DFT results

compound, space group, case, theory, remark, ⁶³Cu NQCC (eQV_zz/h) [MHz]
wurtzite ZnO, P63mc, "Cu on Zn's site next to Ga on Zn's site, charge +1, spin 1/2, about C1 symmetry, nucleus: Cu with 4 O at 1.91 to 2.20 Å, part of the defect and with the most spin", DD-PBE0 on HSE06 geometries, not checked against measurements, 121